1. OH adsorbed on Ir(111) precovered with 3.1 acac per nm², 1.61 nm² cell, acac: acetylacetonate: rev-vdW-DF2 (remark: this method missed its lab check on clean surfaces; the layer rearranges into a lower form than its reference; an adsorbed state may be short-lived; the layer has a lower arrangement that the search missed; the search may have missed a lower arrangement of the layer) formation energy relative to H₂O(g) and H₂(g) 0.20 eV